{"formula": "NaTbSe2", "sg": "R-3m", "case": "+3% biaxial strain in the (11-20) plane", "xc": "DFT (PBEsol)", "largest spin moment on one atom [μB]": 5.756, "energy relative to the unstrained cell [meV/atom]": 10.57, "mean in-plane stress, positive in tension [GPa]": 2.189}
{"formula": "Fe3Ga2Si4", "sg": "Cmcm", "xc": "DFT (PBEsol)", "lowest optical phonon at the zone centre (negative if imaginary) [cm⁻¹]": 107.6}
{"formula": "krypton(II) fluoride", "sg": "Fm-3m", "case": "external pressure of 4 GPa", "xc": "HSE06+D3(BJ)", "volume [Å³/atom]": 15.9}
{"formula": "trifluoroarsine", "sg": "P63/mmc", "xc": "DFT-LDA", "electron effective mass [m_e]": 2.39}